Task: estimate the r2SCAN meta-GGA result for tetragonal RuCr2Ta3 (P4/mmm).
Answer: site-projected magnetic moment of Cr 0.71 μB

Q: What does HSE06 hybrid DFT give for orthorhombic CrIn2CsF6 (Pnnm)?
A: The calculated E_gap is 3.74 eV.

Q: What does r2SCAN+U give for Na4CoO3 (Cc)?
A: The band gap pressure coefficient is 53.8 meV/GPa, the calculated band-gap deformation potential dE_g/d ln V is -2.74 eV, the calculated change in the smallest direct energy gap per unit volumetric strain is -2.66 eV, the volume scaling exponent of the magnetic moment is 0.01 and the bulk modulus of elasticity is 51.0 GPa.

Task: estimate the r2SCAN meta-GGA result for monoclinic Pa2MnSeS4 (C2/m).
Answer: free-carrier plasma frequency 0.52 eV, RMS Fermi velocity 1.55 ×10⁵ m/s, product of resistivity and mean free path 294 ×10⁻¹⁶ Ω m², smallest principal plasma frequency 0.15 eV, max. plasma freq. 0.64 eV and electrical resistivity times electron mean free path (ρ·λ) for transport along the best axis 191 ×10⁻¹⁶ Ω m²

Task: estimate the r2SCAN meta-GGA result for orthorhombic AgZrB (Cmcm).
Answer: real permittivity ε′ at 633 nm 2.9 and imaginary part of the relative permittivity at 633 nm 17

Task: estimate the r2SCAN meta-GGA result for orthorhombic ZnPt2Ti3 (Pmma).
Answer: density of states at the Fermi level with spin-orbit coupling 0.41 per eV per atom and cohesive energy with SOC 5.04 eV atom⁻¹

Q: What does r2SCAN+rVV10 give for rhombohedral CdTl3Cs3Br8 (R-3m)?
A: The energy separation ΔE to the next valence band is 0.00 eV.

Q: What does r2SCAN meta-GGA give for rhombohedral Co3LaSi7 (R-3c)?
A: The shear modulus G is 115 GPa, the Young's modulus is 275 GPa, the Poisson's ratio is 0.20, the volumetric mass density is 5.56 g/cc, the bulk modulus of elasticity is 151 GPa and the universal elastic anisotropy (AU) is 0.09.

Task: estimate the r2SCAN meta-GGA result for ZrNb5Ru6 (P2/m).
Answer: EFG Vzz (Zr) 2.07 ×10²¹ V/m², asymmetry parameter of the electric field gradient at Zr 0.83, magnitude of the Zr quadrupole coupling constant 8.82 MHz and position of the highest-frequency peak in the zirconium NQR spectrum 2.40 MHz

Q: What does r2SCAN meta-GGA give for orthorhombic Ag4ScCa (Cmmm)?
A: The real permittivity ε′ at 633 nm is -2.2 and the imaginary part of the relative permittivity at 633 nm is 16.

Task: estimate the r2SCAN meta-GGA result for tetragonal Pd3S (I-4).
Answer: cell volume per atom 15.0 Å³ per atom

Task: estimate the r2SCAN meta-GGA result for monoclinic IrRb4O4 (C2/m).
Answer: E_f -1.34 eV atom⁻¹

Q: What does r2SCAN meta-GGA give for rhombohedral In2LaKBr6 (R3)?
A: The bandgap (r2SCAN, SOC not included) is 3.26 eV.

Q: What does r2SCAN meta-GGA give for cubic AlGaPt (F-43m)?
A: The shear modulus G is 33.3 GPa, the Young's modulus is 92.6 GPa, the Poisson's ratio is 0.39, the volumetric mass density is 9.37 g/cc, the bulk modulus of elasticity is 141 GPa and the universal elastic anisotropy (AU) is 0.28.

Q: What does r2SCAN meta-GGA give for ThCu4Al8 (I4/mmm)?
A: The shortest Cu–Cu distance is 2.56 angstrom, the nearest-neighbour bond length d(Cu–Al) is 2.57 angstrom, the shortest Al–Al distance is 2.65 angstrom and the nearest-neighbour bond length d(Th–Al) is 3.10 angstrom.

Task: estimate the r2SCAN meta-GGA result for orthorhombic PdZr3S (Cmcm).
Answer: R(450 nm) 45 %, R(550 nm) 55 %, R(633 nm) 60 % and R(650 nm) 60 %

Task: estimate the r2SCAN meta-GGA result for Th2PbC (R-3m).
Answer: E_f -0.50 eV atom⁻¹

Task: estimate the r2SCAN meta-GGA result for orthorhombic AuGe2 (Pnnm).
Answer: real permittivity ε′ at 633 nm 6.4 and imaginary part of the relative permittivity at 633 nm 30

Q: What does r2SCAN+rVV10 give for orthorhombic C6H8MnN8O4 (Pnnm)?
A: The calculated change in the smallest direct energy gap per unit volumetric strain is 1.39 eV, the volume scaling exponent of the magnetic moment is 0.01 and the bulk modulus of elasticity is 10.2 GPa.

Task: estimate the r2SCAN+rVV10 result for rhombohedral InSrTl2I6 (R3).
Answer: cell volume per atom 44.3 Å³ per atom

Q: What does r2SCAN meta-GGA give for the 119Sn Mössbauer spectrum of Ru2Zn3Sn2 (Pnma)?
A: The mean isomer shift δ with respect to CaSnO3 or SnO2 is 1.75 mm/s.

Q: What does r2SCAN meta-GGA give for triclinic Ba2As2TeO9 (P-1)?
A: The effective mass of electrons at an angle of 3° to [1−10] is 0.95 m0, the effective mass of electrons at an angle of 5° to [110] is 2.6 m0 and the me* (5° from c*) is 36 m0.

Task: estimate the r2SCAN+rVV10 result for monoclinic ZnNaRbTe2 (C2/c).
Answer: cell volume per atom 34.6 Å³ per atom

Q: What does HSE06 hybrid DFT give for triclinic SrMnP2O8 (P-1)?
A: The size of the largest magnetic moment inside any manganese atomic sphere is 2.65 μB.

Q: What does r2SCAN+rVV10 shifted to the HSE06 gap give for LaVSe4 (P-1)?
A: The static refractive index n(0) is 2.77, the ε∞ is 7.66, the 589 nm refractive index is 3.46, the double refraction at long wavelengths is 0.224, the 589 nm birefringence is 0.660 and the direct optical absorption onset E_onset at 1 μm⁻¹ is 2.04 eV.

Q: What does r2SCAN+rVV10 give for Cs3RbCd2Br8 (P-3m1)?
A: The cell volume per atom is 41.6 Å³ per atom.

Q: What does r2SCAN+U give for monoclinic MoLaF6 (C2/m)?
A: The conduction-band density-of-states effective mass is 42 m0, the effective density of states for electrons at T = 300 K is 6.7e+21 cm^-3, the ΔE to next CB (same spin) is 0.00 eV, the energy separation to the opposite-spin conduction band minimum is 0.00 eV, the effective mass of a hole (m*h) is 6.2 m0 and the effective hole mass for density of states calculations is 5.5 m0.

Q: What does r2SCAN+U+rVV10 give for triclinic C4H8CoO7 (P-1)?
A: The Pugh ratio (K/G) is 2.57, the speed of sound (longitudinal) is 5.14 km/s, the S-wave velocity VS is 2.60 km/s, the mean sound velocity vm is 2.92 km/s, the ΘD is 416 K and the theoretical minimum κL is 1.3 W/m·K.

Task: estimate the r2SCAN meta-GGA result for orthorhombic BiNb2Ti (Cmcm).
Answer: Ti 3d electron count per atom (filled states) 2.9, EF-referenced center of mass of the occupied Ti 3d partial DOS -1.46 eV, Nb 4d electron count per atom (filled states) 4.3, EF-referenced center of mass of the occupied Nb 4d partial DOS -1.82 eV, Bi 6s electron count per atom (filled states) 1.6 and EF-referenced center of mass of the occupied Bi 6s partial DOS -11.79 eV

Q: What does r2SCAN+rVV10 give for C6H5N3O4 (P-1)?
A: The effective hole mass 20° away from the [1−10] direction is 8.6 m0 and the effective hole mass 9° away from the [11−1] direction is 14 m0.

Task: estimate the r2SCAN meta-GGA result for monoclinic Cu5Mn (C2/m) (remark: metallic, and in good metals electrons carry most of the heat).
Answer: Pugh ratio (K/G) 2.58, speed of sound (longitudinal) 5.05 km/s, S-wave velocity VS 2.55 km/s, mean sound velocity vm 2.86 km/s, ΘD 372 K and theoretical minimum κL 1.1 W/m·K

Task: estimate the r2SCAN+rVV10 result for rhombohedral Bi2ZrBa (R-3m).
Answer: cell volume per atom 34.0 Å³ per atom